With WC, we obtain for Sc₂AuZnSi₂ in P6̄m2 a D(E) averaged from about 0.2 eV below to about 0.2 eV above EF of 0.558 states/eV per atom.